{"compound": "reaction Al(CH3CH(CH2)CH3)Cl* → AlCl* + CH3CH(CH2)CH3* on η2-CuAl(001)", "method": "non-spin-polarized r2SCAN+rVV10//rev-vdW-DF2 in VASP", "remark": "the same calculation in rev-vdW-DF2 missed its lab check; these minima needn't be the lowest", "activation barrier of the forward step, referenced to the local minimum just before the saddle point [eV]": 0.604, "E_a,rev from the local minimum directly following the TS [eV]": 0.578}